Calculated properties

LiTaO2 (space group P6_3/mmc) was studied in PBEsol, where its elastic constant C13 equals 48.84 GPa, its elastic constant C33 equals 257.7 GPa, its elastic constant C44 equals 65.61 GPa, its Poisson's ratio (Hill average) equals 0.227, its longitudinal speed of sound in a polycrystal equals 5.811 km/s and its transverse speed of sound in a polycrystal equals 3.453 km/s.
Within r²SCAN, AlNb2C (space group Cm) is found to have a bulk modulus of 185 GPa. When AlNb2C (P63/mmc) is measured, the bulk modulus is 208 GPa (anvil cell compression).